DFT results

At the DFT-HSE06 level, the complex formed by a substitutional Mg impurity at the B site and the H interstitial in B1 N1 in F-43m (charge -1, spin 1/2, about C3v symmetry, nucleus: B with 4 N at 1.51 to 1.61 Å and 1 H at 1.61 Å, 1.61 Å from the atom with the most spin, mean of 3 alike) (remark: this charge is never the stable one; in a test radical the isotropic part was over 25% off the all-electron value) shows a ¹¹B isotropic HFCC of 2.61 MHz and a b(¹¹B) (A∥ = a + 2b) of 2.20 MHz.